At the r2SCAN + a wind-force scattering model level, the jump of one matrix titanium atom into an adjacent vacant titanium site in Al₂Ti in Cmmm (3.99 Å hop, jump vector (0, 0, 1) in fractional coordinates, a < b) (remark: this method missed its lab check; its sign is often wrong in transition metals) shows an electron-wind coefficient K, the wind's effective charge times the resistivity (negative if pushed along the electron flow) (current along the jump) of -72 μΩ cm.
According to hybrid DFT (HSE06), the (V_C + B_C) complex in 4H-silicon carbide (4H polytype, charge 0, spin 1/2, on the quasi-cubic site of C and the quasi-cubic site of C, about C1 symmetry, nucleus: Si with 3 C at 1.85 to 1.91 Å, with the most spin) (remark: the isotropic part lacks core polarization) has an isotropic ²⁹Si hyperfine coupling a of -176 MHz and an axial ²⁹Si hyperfine coupling b (A∥ = a + 2b) of -24.1 MHz.
At the HSE06 on r2SCAN geometries level, an O atom (bonded to 2 In, 1 Ga and 1 Zn at 1.86 to 2.49 Å) in low-density a-InGaZnO₄ model with ρ = 5.53 g·cm⁻³ (no defects, quench #1) (remark: such values missed their lab check; a learned potential made the glass) shows a quadrupole coupling C_Q of ¹⁷O of 3.84 MHz.
According to DFT (r2SCAN), the point defect La_Rh in Rh (rhodium metal) in Fm3̄m has a Bader charge of La of 1.18 e, a magnetic moment of La of 0.0 μB, a relaxation volume of 13.4 Å³ and a shortest La-Rh distance of 2.78 Å.
According to TASK, CsCl-type RuSi in Pm-3m (remark: not checked against measurements) has a Fermi surface area summed over both spins of 15.4 Å⁻², a mean Fermi velocity of 12.2 ×10⁵ m/s and a density of states at the Fermi level of 0.103 states/(eV atom).
According to harmonic transition-state theory on optB88-vdW//rev-vdW-DF2, the reaction Ru(EtCp)(dmpd)* + O* → Ru(EtCp)* + CH3C(CH2)CHC(CH3)CH2O* on Ru(0001) (dmpd: 2,4-dimethylpentadienyl) (remark: the same calculation in rev-vdW-DF2 missed its lab check on barriers; the path may rise further; a lower path, on which other bonds change too, may exist; only an estimate, as no saddle converged) has a log10 of the backward rate constant in s⁻¹ (300 °C, per site at unit coverages) of -12.1.
According to a mean-field microkinetic model on RPBE//rev-vdW-DF2 (worse than guessing on published processes), the Ir(C₂H₄)₂(acac)/NH₃/H₂ ABC-type thermal ALD process for Ir on Ir(111) (doses: 10 Pa for 2 s then 100 Pa for 10 s then 100 Pa for 10 s, with 5 s purges, acac: acetylacetonate) (remark: this model missed its lab check; the model has no sink for the precursor's carbon, so any that stays limits growth; no growth of Ir; that may be false, as this functional puts deposition too far uphill) has a net Ir growth per cycle (100 °C) of 0.00 atoms/nm², a net Ir growth per cycle (200 °C) of 0.00 atoms/nm², a net Ir growth per cycle (300 °C) of 0.00 atoms/nm² and a net Ir growth per cycle (400 °C) of 0.00 atoms/nm².
At the HSE06 on r2SCAN geometries level, a Ga atom (bonded to 4 O; 3.58 Å from the defect) at an O vacancy (charge +2; the missing O was bonded to 1 In and 2 Zn; nearest metals Zn at 2.2 Å, In at 2.6 Å, Zn at 2.9 Å, Zn at 3.2 Å and In at 3.2 Å) in amorphous phase of In-Ga-Zn-O with 3:1:2 cation stoichiometry (remark: such values missed their lab check; a learned potential made the glass) shows a quadrupole coupling C_Q of ⁷¹Ga of -13.3 MHz.
According to r2SCAN on r2SCAN+rVV10 geometries, a surface O atom (bonded to H and Si, and to Hf of the adsorbate; 0.1 Å above the adsorbate-free surface's top heavy atom) beside the adsorbed product of the step O-H* + Hf(NEtMe)4 → O-Hf(NEtMe)3* + HNEtMe on low-cristobalite SiO₂ (101) facet terminated by single silanols at 4.9/nm² (adsorbate coverage of 0.61 per nm²) (remark: the product may have lower forms) has a Bader charge of O (ground state) of -1.47 e and a Bader charge of O (with the core hole, counting its charge) of -1.05 e.
According to HSE06 ΔSCF, a C atom (bonded to 3 Si at 1.87 to 1.90 Å and 1 Al at 1.99 Å; 3.0 Å from the defect's centre; 0.8 Å into the 4H-SiC from the interface at the C face (000-1) of 4H-SiC) at a C dangling bond (backed by three Si) (charge 0; spin moment 1 μB; 1.1 Å into the 4H-SiC from the interface at the C face (000-1) of 4H-SiC) in a stack of heterostructure of Al₂O₃ on 4H-SiC with (0001) substrate orientation (remark: atoms' shifts narrowly missed their lab check; one small model of the interface; the mean of any spin-split line) has a core-level C 1s binding-energy shift (relative to the same atom without the defect) of -0.01 eV.
According to r2SCAN on HSE06 geometries, interstitial Ti in diamond cubic Si in Fd-3m (charge +2, spin 1, about C3v symmetry, nucleus: Si with 4 Si at 2.34 to 2.42 Å and 1 Ti at 2.51 Å, 2.51 Å from the atom with the most spin) (remark: the isotropic part lacks core polarization) has an isotropic ²⁹Si hyperfine coupling a of 9.54 MHz and an axial ²⁹Si hyperfine coupling b (A∥ = a + 2b) of 0.29 MHz.
At the r2SCAN+rVV10//rev-vdW-DF2 level, CH2C adsorbed on Mo(321) (remark: the same calculation in rev-vdW-DF2 missed its lab check) shows a formation energy (against CH4(g) and H2(g)) of 1.17 eV.
According to BEEF-vdW on rescaled rev-vdW-DF2 geometries, W in place of one Si atom in the top plane of the Si-terminated hexagonal MoSi2(10-11) surface (remark: the same calculation in rev-vdW-DF2 missed its lab check on pure metals) has a substitution energy (W taken from solid W, Si returned to solid Si) of 2.29 eV and a segregation energy (from the like site 4.5 Å deep, negative if this site is favored) of -0.22 eV.
According to DFT (r2SCAN), O occupying an interstitial site at the coincidence-site-lattice (CSL) interface of tetragonal MoSi₂(110) and WC-structured TaN(0001) with N termination (A = 0.71 nm² per solute, coincidence lattice of 4:9 surface meshes, azimuthal rotation 0.1°, TaN strained by 2.8% and 2.5%) (remark: this method missed its lab check; an idealized interface, with no sites tried inside the TaN; the fracture surfaces are metastable; the host has moments that may be an artifact) has a Rice-Wang change in the work of separation per solute atom (negative if embrittling) (solute on the MoSi2 fracture surface) of -0.51 eV and a change in the work of separation per area (solute on the MoSi2 fracture surface) of -0.12 J/m².
According to r2SCAN+rVV10, a w-AlN(0001) capacitor (Ag(111) electrodes, shorted, V = 0) (film: 8 cation layers, single domain, electrodes: FCC Ag strained to film, interfaces: abrupt, layer numbering: ascending in the direction of P) (remark: not checked against measurements; the electrode is strained by up to 5.3%; an electrode reconstructed) has an out-of-plane polar cation-anion offset in cation plane 1 of 0.54 Å, an out-of-plane polar cation-anion offset in cation plane 2 of 0.56 Å, an out-of-plane polar cation-anion offset in cation plane 3 of 0.57 Å, an out-of-plane polar cation-anion offset in cation plane 4 of 0.57 Å, an out-of-plane polar cation-anion offset in cation plane 5 of 0.57 Å and an out-of-plane polar cation-anion offset in cation plane 6 of 0.57 Å.
According to rev-vdW-DF2, the reaction Hf(HN(CH3)2)(N(CH3)2)2(NH)* → Hf(N(CH3)2)2(NH)* + HN(CH3)2* on Hf/N-terminated HfN(100) (remark: this method missed its lab check; the program warned about an electronic state) has an activation barrier from the adsorbed reactant of 1.09 eV.
According to scalar-relativistic r2SCAN, a free pair of neutral hydrogen and aluminum atoms (lowest-energy state found, with respect to the isolated atoms) (remark: not checked against measurements) has an interaction energy (0.05 Å apart) of 2740.9 eV, an interaction energy (0.07 Å apart) of 1768.6 eV, an interaction energy (0.1 Å apart) of 1072.2 eV, an interaction energy (0.125 Å apart) of 761.8 eV, an interaction energy (0.15 Å apart) of 563.8 eV and an interaction energy (0.2 Å apart) of 335.3 eV.
At the B2GP-PLYP-D3(BJ)//ωB97X-D3(BJ) level, gaseous Sc(NH2)2 (name: diamidoscandium) (remark: not checked against measurements) shows a vertical ionization energy of 5.88 eV, an adiabatic ionization energy of 5.80 eV, a vertical electron affinity of 0.57 eV, an adiabatic electron affinity of 0.64 eV and an anion vertical detachment energy of 0.62 eV.
According to DFT (r2SCAN), an In atom (with a share of the trapped electrons; neighbours O at 2.21, 2.23, 2.28 and 2.49 Å; nearest metal Zn at 2.86 Å; 4.08 Å from the defect) at interstitial H (charge -1; as a hydroxyl; nearest metals Ga at 2.3 Å, Ga at 2.4 Å, Zn at 2.6 Å, Zn at 2.6 Å and Zn at 2.6 Å) in amorphous phase of In-Ga-Zn-O with 2:1:1 cation stoichiometry (remark: such values missed their lab check, which had only other elements; a learned potential made the glass; it may ionize in a larger cell; metals trap two of the electrons, and in HSE06 such forms are almost never as stable as charge +1; the sign means little, as η is near 1) has a quadrupole coupling C_Q of ¹¹⁵In of -165 MHz and a field-gradient asymmetry η of 0.93.
At the CCSD(T) with measured sublimation enthalpies and rev-vdW-DF2's formation energy of the solid level, the reaction 2 NiCp2(g) + 3/2 SiH3Cl(g) → Ni2Si(s) + 4 CpH(g) + 1/2 SiHCl3(g) shows a reaction enthalpy at 298 K of -2.24 eV.
At the harmonic transition-state theory on optB88-vdW//rev-vdW-DF2 level, IrH(PF₃)* → IrH* + PF₃* over the Si-terminated (011) facet of IrSi (b < a < c) (remark: the same calculation in rev-vdW-DF2 missed its lab check on barriers; a much lower path may exist; only an estimate, as no saddle converged) shows a log10 of the forward rate constant in s⁻¹ (200 °C) of -7.2, a log10 of the forward rate constant in s⁻¹ (300 °C) of -3.8, a log10 of the forward rate constant in s⁻¹ (400 °C) of -1.3 and a log10 of the backward rate constant in s⁻¹ (300 °C, per site at unit coverages) of 5.1.
According to rev-vdW-DF2, CH₃O on Si-terminated NiSi₂(111) has a shortest bond from adsorbate O to surface Si of 1.65 Å, a C-H bond length within the adsorbate of 1.10 Å and a C-O bond length within the adsorbate of 1.43 Å.
At the rev-vdW-DF2 level, diffusion of the Si vacancy in bulk B20 CoSi (remark: the same calculation in r2SCAN missed its lab check; not relaxed in its magnetic state) shows a migration barrier of 0.88 eV.
At the r2SCAN-D4//ωB97X-D3(BJ) level, the reaction SiH(OH)₂(g) → SiH(OH)(g) + OH(g) (remark: not checked against measurements) shows a bond dissociation energy at 0 K of 4.15 eV.
According to RPBE//rev-vdW-DF2, the reaction AlH3(N(CH3)3)* → AlH2(N(CH3)3)* + H* on Al-terminated θ-CuAl2(001) precovered with 21.9 Cu per nm² (1.46 nm² cell) (remark: the surface itself rearranges; the layer rearranges into a lower form than its reference; an adsorbed state may be short-lived; it may split as it lands; the layer has a lower arrangement that the search missed; the barrier may be far too high, as the path may not begin at the reactant's lowest pose; counts from the reactant's rearranged layer; the top may be too high, as its layer is in a higher form than the reactant's; the layer is metastable) has an activation barrier from the adsorbed reactant of 1.09 eV.
According to r2SCAN on HSE06 geometries, Ga on In's site next to a vacancy of In in bixbyite In2O3 in Ia-3 (charge 0, spin 1/2, on the In site with 6 O at a mean 2.19 Å and the In site with 6 O at a mean 2.19 Å, about C1 symmetry, nucleus: In with 6 O at 2.13 to 2.45 Å, 2.45 Å from the atom with the most spin) (remark: the isotropic part lacks core polarization) has an isotropic ¹¹⁵In hyperfine coupling a of -38.0 MHz and an axial ¹¹⁵In hyperfine coupling b (A∥ = a + 2b) of 0.43 MHz.
At the ωB97M-V/SMD//B3LYP-D4 level, the aqueous cleavage of the Si-N bond of Si(SiH3)(NH2)2-NHSiH3 (a cluster model of silicon-rich nitride) by water (in neat water with 3 additional explicit waters, associative route) (remark: this method missed its lab check) shows an electronic energy of the reactant complex relative to the separated reactants of -34.6 kJ/mol, an electronic energy of the first transition state relative to the separated reactants (Si-O forms) of 20.2 kJ/mol, an electronic energy of the first intermediate relative to the separated reactants (adduct) of -71.0 kJ/mol, an electronic energy of the second transition state relative to the separated reactants (H transfer) of -22.2 kJ/mol, an electronic energy of the second intermediate relative to the separated reactants (adduct) of -29.7 kJ/mol and an electronic energy of the third transition state relative to the separated reactants (H transfer) of -25.8 kJ/mol.
According to PBE0-D3(BJ), gaseous AsCl2(NHMe) has a shortest As-Cl distance (centre to ligand) of 2.180 Å, a longest As-Cl distance (centre to ligand) of 2.215 Å, a As-N distance (centre to ligand) of 1.802 Å, an intrinsic atomic orbital charge on the central As of 0.86 e and a Bader charge on the central As of 1.43 e.
At the DFT (r2SCAN) level, an O atom (bonded to 1 In and 3 Zn; 3.43 Å from the defect) at an O vacancy (charge +2; the missing O was bonded to 2 In and 1 Ga; nearest metals In at 2.2 Å, Ga at 2.5 Å, In at 2.5 Å, Zn at 3.4 Å and In at 3.9 Å) in amorphous phase of In-Ga-Zn-O with 1:1:2 cation stoichiometry (remark: such values missed their lab check; a learned potential made the glass; includes a lasting rearrangement of the glass) shows a quadrupole coupling C_Q of ¹⁷O of -2.84 MHz and a field-gradient asymmetry η of 0.32.
At the r2SCAN+rVV10 level, a Pca2_1 HfO₂ (111) slab in vacuum (8 cation layers) (polar axis [001], no adsorbates) (remark: not checked against measurements) shows a mean cation Bader charge in cation layer 7 (counted from the polarization's positive face) of 2.67 e and a mean cation Bader charge in cation layer 8 (counted from the polarization's positive face) of 2.64 e.
At the a collision-limit estimate on ωB97M(2)//PBE0-D3(BJ) level, the gas-phase reaction BPh3 → BPh2 + Ph (remark: not checked against measurements) shows a log10 of an upper bound on the high-pressure rate constant in s⁻¹ (200 °C) of -34.0, a log10 of an upper bound on the high-pressure rate constant in s⁻¹ (300 °C) of -24.3 and a log10 of an upper bound on the high-pressure rate constant in s⁻¹ (400 °C) of -17.5.
At the ωB97M-V//ωB97X-D3(BJ) level, gaseous SiH2Me (name: dihydrido(methyl)silicon) shows a Si 3p share of the extra electron's orbital in the relaxed anion of 70 %, a Si 3s share of the extra electron's orbital in the relaxed anion of 18 %, a H 1s share of the extra electron's orbital in the relaxed anion of 7 % and a root-mean-square radius of the extra electron's orbital in the relaxed anion of 1.8 Å.